formula  case  theory  remark  gallium-69 contact hyperfine constant [MHz]  b(⁶⁹Ga) (axial hf term, A∥ = a + 2b) [MHz]
monoclinic gallium sesquioxide  Li replacing Ga, charge 0, spin 1, on the Ga site with 4 O at a mean 1.84 Å, about C1 symmetry, nucleus: Ga with 6 O at 1.93 to 2.06 Å, 2.02 Å from the atom with the most spin, mean of 2 alike  r²SCAN on HSE06 geometries  the isotropic part lacks core polarization; in a test radical the isotropic part was over 25% off the all-electron value  -33.6  -0.51
hexagonal gallium mononitride  missing Ga atom next to Zn replacing Ga, charge -1, spin 3/2, about C1 symmetry, nucleus: Ga with 4 N at 1.93 to 1.95 Å, 5.16 Å from the atom with the most spin  r²SCAN on HSE06 geometries  the isotropic part lacks core polarization; in a test radical the isotropic part was over 25% off the all-electron value  -34.5  1.01